* beta-silicon nitride, antimony incorporated on the silicon sublattice (Sb(Si)), charge 0, spin 1/2, about Cs symmetry, nucleus: N with 2 Si at 1.67 to 1.70 Å and 1 Sb at 2.03 Å, 2.03 Å from the atom with the most spin, mean of 2 alike: PBEsol on HSE06 geometries (remark: this charge is never the stable one) ¹⁴N isotropic hyperfine coupling constant 67.3 MHz, ¹⁴N anisotropic hyperfine constant b (A∥ = a + 2b) 10.4 MHz, ¹⁴N quadrupole coupling constant e²qQ/h -1.92 MHz, net unpaired spin inside the atomic Voronoi polyhedron 0.205 electrons
* wurtzite gallium(III) nitride, tungsten interstitial (W(i)), charge +3, spin 1/2, about Cs symmetry, nucleus: N with 4 Ga at 1.94 to 2.08 Å and 1 W at 2.48 Å, 2.48 Å from the atom with the most spin: DD-PBE0 on HSE06 geometries ¹⁴N isotropic hyperfine coupling constant -6.23 MHz, ¹⁴N anisotropic hyperfine constant b (A∥ = a + 2b) -1.34 MHz, ¹⁴N quadrupole coupling constant e²qQ/h 0.18 MHz, net unpaired spin inside the atomic Voronoi polyhedron 0.006 electrons
* wurtzite aluminum nitride, nitrogen self-interstitial (N(i)), charge 0, spin 1/2, about Cs symmetry, nucleus: N with 1 N at 1.36 Å and 2 Al at 1.83 to 1.84 Å, part of the defect and with the most spin: PBEsol on HSE06 geometries ¹⁴N isotropic hyperfine coupling constant 11.3 MHz, ¹⁴N anisotropic hyperfine constant b (A∥ = a + 2b) 27.8 MHz, ¹⁴N quadrupole coupling constant e²qQ/h -4.73 MHz, net unpaired spin inside the atomic Voronoi polyhedron 0.549 electrons
* h-boron nitride, oxygen incorporated on the nitrogen sublattice (O(N)), at the measured lattice, charge 0, spin 1/2, about Cs symmetry, nucleus: N with 3 B at 1.44 Å, 3.16 Å from the atom with the most spin: PBEsol on HSE06 geometries ¹⁴N isotropic hyperfine coupling constant 10.4 MHz, ¹⁴N anisotropic hyperfine constant b (A∥ = a + 2b) 1.26 MHz, ¹⁴N quadrupole coupling constant e²qQ/h 0.09 MHz, net unpaired spin inside the atomic Voronoi polyhedron 0.038 electrons
* Si2N2O [Cmc21], vacancy of O, charge -1, spin 1/2, about C1 symmetry, nucleus: N with 3 Si at 1.71 to 1.84 Å, 1.84 Å from the atom with the most spin: PBEsol on HSE06 geometries ¹⁴N isotropic hyperfine coupling constant 29.3 MHz, ¹⁴N anisotropic hyperfine constant b (A∥ = a + 2b) 1.11 MHz, ¹⁴N quadrupole coupling constant e²qQ/h -2.14 MHz, net unpaired spin inside the atomic Voronoi polyhedron 0.040 electrons
* diamond cubic silicon, carbon–nitrogen defect pair (C(Si)–N(Si)), charge 0, spin 1/2, about C3v symmetry, nucleus: N with 3 Si at 1.83 Å, part of the defect, 3.56 Å from the atom with the most spin: r2SCAN on HSE06 geometries (remark: sensitive to the k-mesh; rough, as it's sensitive to the k-mesh; in a test radical the isotropic part was over 25% off the all-electron value) ¹⁴N isotropic hyperfine coupling constant 5.43 MHz, ¹⁴N anisotropic hyperfine constant b (A∥ = a + 2b) 0.14 MHz